zinc-blende GaAs, carbon interstitial, charge 0, spin 1, about Cs symmetry, nucleus: As with 1 C at 1.84 Å and 2 Ga at 2.41 Å, 1.84 Å from the atom with the most spin; PBEsol on HSE06 geometries; CQ(⁷⁵As): 70.4 MHz; Voronoi spin population of the atom: 0.567 electrons
alpha-quartz SiO2 [P3221], As on Si's site next to Ge on Si's site, charge 0, spin 1/2, about C1 symmetry, nucleus: As with 4 O at 1.73 to 1.86 Å, part of the defect and with the most spin; hybrid DFT (HSE06) (remark: this charge is never the stable one); CQ(⁷⁵As): -98.0 MHz; quadrupole asymmetry parameter: 0.64; Voronoi spin population of the atom: 0.362 electrons; integrated s spin density inside the atomic PAW sphere: 0.157 electrons; p-orbital spin population in the atom's PAW sphere: 0.073 electrons; atomic d spin population ρd (PAW sphere): 0.017 electrons